Computed values

| compound | space group | system | method | remark | result |
|---|---|---|---|---|---|
| hexagonal WAl5 | P6_322 | - | r2SCAN + Boltzmann transport | this method missed its lab check | electron mean free path in the a direction at 295 K, as the ρλ product over the electron-phonon resistivity 23.7 nm; λc at 295 K, electron mean free path from (ρλ)_c/ρph,c 21.1 nm; λe along a (current-weighted, T = 295 K) 24.2 nm; current-weighted electron MFP along c at 295 K 23.4 nm |
| beta-Si3N4 | P63/m | interstitial Si, net spin 1 μB at charge +1 and 0 μB at charge 0 | HISS | the spin is unsure; such values missed their lab check | lattice relaxation energy in charge state +1, starting from the relaxed structure of charge state 0 1.23 eV; Huang-Rhys parameter for charge state +1, from the relaxed geometry of charge state 0 31; effective harmonic phonon energy of the q = +1 potential energy curve in the +1/0 configuration coordinate diagram 35 meV; lattice relaxation energy in charge state 0, starting from the relaxed structure of charge state +1 0.79 eV; Huang-Rhys parameter for charge state 0, from the relaxed geometry of charge state +1 16; effective harmonic phonon energy of the q = 0 potential energy curve in the +1/0 configuration coordinate diagram 41 meV |